[PBEsol] perovskite (BaTiO₃)_8 containing 1 Ba-site Ca and 1 Ti-site Hf, single SQS, zero stress, space group R3m, pseudocubic axes a ≤ b ≤ c (remark: the same calculation in r2SCAN+rVV10 missed its lab check; the cell is polar, so this may be a frozen ferroelectric's response): polar soft-mode frequency ω_SM along a = 59 cm^-1, wavenumber of the soft transverse optical phonon polarised along b = 59 cm^-1, wavenumber of the soft transverse optical phonon polarised along c = 59 cm^-1, soft-mode dielectric strength normalised to the sum over all polar phonons (E ∥ a) = 0.31, relative contribution of the soft mode to the lattice dielectric constant along b = 0.31, relative weight of the soft mode in the phonon part of the permittivity (E ∥ c) = 0.31
[PBEsol] (P + Li)-doped rutile TiO₂ (16-f.u. cell, Ti sites substituted with 3 P and 1 Li), lowest-energy configuration in the search, zero-stress geometry, symmetry P1, a ≤ b along the parent rutile axes (remark: the same calculation in r2SCAN+rVV10 missed its lab check; the rutile cell can't hold a distortion that may lower it; the cell is polar, so this may be a frozen ferroelectric's response; undoped rutile TiO2 comes out much too soft): polar soft-mode frequency ω_SM along a = 221 cm^-1, wavenumber of the soft transverse optical phonon polarised along b = 82 cm^-1, wavenumber of the soft transverse optical phonon polarised along c = 275 cm^-1, soft-mode dielectric strength normalised to the sum over all polar phonons (E ∥ a) = 0.10, relative contribution of the soft mode to the lattice dielectric constant along b = 0.13, relative weight of the soft mode in the phonon part of the permittivity (E ∥ c) = 0.09
[LDA] rock-salt ZnO with 4 Be for Zn in 16 formula units, one quasi-random cell, stress-free, space group P1, pseudocubic axes a ≤ b ≤ c (remark: the same calculation in r2SCAN+rVV10 missed its lab check; the rock-salt cell is probably only metastable; the rock-salt cell is far from its ideal form; functionals give different forms of the rock-salt cell): polar soft-mode frequency ω_SM along a = 58 cm^-1, wavenumber of the soft transverse optical phonon polarised along b = 74 cm^-1, wavenumber of the soft transverse optical phonon polarised along c = 58 cm^-1, soft-mode dielectric strength normalised to the sum over all polar phonons (E ∥ a) = 0.18, relative contribution of the soft mode to the lattice dielectric constant along b = 0.25, relative weight of the soft mode in the phonon part of the permittivity (E ∥ c) = 0.18
[LDA] anatase TiO₂ supercell of 16 formula units with 1 Ti replaced by Bi and 1 H added interstitially, lowest-energy configuration found, zero stress, space group Pm, axes of the ideal anatase cell with a ≤ b (remark: the same calculation in r2SCAN+rVV10 missed its lab check): polar soft-mode frequency ω_SM along a = 255 cm^-1, wavenumber of the soft transverse optical phonon polarised along b = 242 cm^-1, wavenumber of the soft transverse optical phonon polarised along c = 359 cm^-1, soft-mode dielectric strength normalised to the sum over all polar phonons (E ∥ a) = 0.31, relative contribution of the soft mode to the lattice dielectric constant along b = 0.19, relative weight of the soft mode in the phonon part of the permittivity (E ∥ c) = 0.18
[PBEsol] perovskite (BaTiO₃)_8 containing 2 Ba-site Bi and 2 Ti-site Sc, single SQS, zero stress, space group Cm, pseudocubic a ≤ b ≤ c (remark: the same calculation in r2SCAN+rVV10 missed its lab check; the cell is polar, so this may be a frozen ferroelectric's response): polar soft-mode frequency ω_SM along a = 62 cm^-1, wavenumber of the soft transverse optical phonon polarised along b = 62 cm^-1, wavenumber of the soft transverse optical phonon polarised along c = 44 cm^-1, soft-mode dielectric strength normalised to the sum over all polar phonons (E ∥ a) = 0.14, relative contribution of the soft mode to the lattice dielectric constant along b = 0.14, relative weight of the soft mode in the phonon part of the permittivity (E ∥ c) = 0.17
[r2SCAN+rVV10] perovskite-type SrZrO₃ in which germanium replaces 1 of the zirconium atoms in 8 formula units, space group P1̄, zero stress, pseudocubic axes with a ≤ b ≤ c (remark: this method missed its lab check): polar soft-mode frequency ω_SM along a = 77 cm^-1, wavenumber of the soft transverse optical phonon polarised along b = 77 cm^-1, wavenumber of the soft transverse optical phonon polarised along c = 231 cm^-1, soft-mode dielectric strength normalised to the sum over all polar phonons (E ∥ a) = 0.15, relative contribution of the soft mode to the lattice dielectric constant along b = 0.20, relative weight of the soft mode in the phonon part of the permittivity (E ∥ c) = 0.11
[LDA] rocksalt CaO with 8 Ca replaced by Ba in a supercell of 16 formula units, P1, one SQS, σ_ij = 0, pseudocubic frame with a ≤ b ≤ c (remark: the same calculation in r2SCAN+rVV10 missed its lab check): polar soft-mode frequency ω_SM along a = 189 cm^-1, wavenumber of the soft transverse optical phonon polarised along b = 159 cm^-1, wavenumber of the soft transverse optical phonon polarised along c = 178 cm^-1, soft-mode dielectric strength normalised to the sum over all polar phonons (E ∥ a) = 0.12, relative contribution of the soft mode to the lattice dielectric constant along b = 0.15, relative weight of the soft mode in the phonon part of the permittivity (E ∥ c) = 0.08
[LDA] (La + W)-doped rutile TiO₂ (16-f.u. cell, Ti sites substituted with 2 La and 1 W), lowest-energy configuration in the search, zero-stress geometry, symmetry P1, a ≤ b along the parent rutile axes (remark: the same calculation in r2SCAN+rVV10 missed its lab check; the rutile cell is partly reconstructed; the rutile cell can't hold a distortion that may lower it; the cell is polar, so this may be a frozen ferroelectric's response; undoped rutile TiO2 comes out much too soft): polar soft-mode frequency ω_SM along a = 44 cm^-1, wavenumber of the soft transverse optical phonon polarised along b = 222 cm^-1, wavenumber of the soft transverse optical phonon polarised along c = 188 cm^-1, soft-mode dielectric strength normalised to the sum over all polar phonons (E ∥ a) = 0.09, relative contribution of the soft mode to the lattice dielectric constant along b = 0.21, relative weight of the soft mode in the phonon part of the permittivity (E ∥ c) = 0.11